Computed values

Bi2Te3-type In2Te3 (space group R-3m), Ti substituting for In, 1 in 14 by LDA -> mean density of states in a window of roughly ±0.4 eV centred on E_F 0.397 states/eV per atom
Pd2Al (space group Pnma), Pt substituting for Pd (site 2 of 2), 1 in 16 by vdW-DF3-opt2 (remark: doubtful: it includes the strain energy of another functional's geometry) -> energy of substitution -0.1 eV